## (10-10)-oriented trigonal Hf2VC3 surface (P-3m1, no. 164), 5.5 Å film
r²SCAN results
average nearest-neighbor distance ⟨dNN⟩: 2.059 Å
film thickness t from the outermost nuclear positions: 4.602 Å
shortest nearest-neighbor distance: 1.937 Å

## (11-20)-oriented monoclinic In4AlP4Sb surface (Cm, no. 8), 8.4 Å film
vdW-DF-cx results
ionization energy: 5.14 eV

## tetragonal CoPt9Cu2 (P4/mmm, no. 123), neutral Pt-site vacancy (site 4 of 4), 48-atom cell
GGA-PBEsol results
density of states within about 0.4 eV of the Fermi energy: 1.042 states/eV per atom
spin polarisation in the vicinity of the Fermi level: -20.16 %
net spin magnetisation per cell: 10.82 μB
maximum site-projected spin moment: 2.009 μB

## tetragonal thorium nitride iodide (ThNI) (P4/nmm, no. 129), isolated sheet, 1 layer
HSE06+D3(BJ) results
ionization energy: 6.59 eV